compound	symmetry	theory	remark	E_f [eV/atom]
Cd5HgSe2Te4	C2	DFT-PBEsol	-	-0.38
LuZnAsO	R-3m, rhombohedral	MACE-MPA-0 (machine-learned potential)	-	-1.88
NiHfN₂	I4₁/amd, tetragonal	r2SCAN+rVV10	not the ground state; doubtful	-0.93
Cd₃HgSe₂Te₂	P3m1, trigonal	DFT-r2SCAN	-	-0.54